Q: What does r2SCAN give for B3 N5 Sb2 (I-4m2, No. 119) (at the lattice parameters of Al2B3N5)?
A: The mean distance to the nearest neighbour is 1.670 Å and the mean distance from the Sb site to its 4 nearest neighbours is 2.019 Å.

Task: estimate the HSEsol result for Al1 Co4 Ga1 La4 (C2, No. 5).
Answer: computed band gap 0.0 eV